DFT results

Crystal  System  Functional  Remark  Hf-177 isotropic HFCC [MHz]  Dipolar ¹⁷⁷Hf hyperfine coupling constant T (A∥ = a_iso + 2T) [MHz]
monoclinic HfO₂  pair made of Al substituting for Hf and the O vacancy, charge 0, spin 1/2, on the O site with 3 Hf at a mean 2.08 Å, about C1 symmetry, nucleus: Hf with 6 O at 2.03 to 2.22 Å, with the most spin  PBEsol on HSE06 geometries  hardly checked against measurements for such a metal; the orbital term is left out, and may be large; the isotropic part lacks core polarization  208  13.7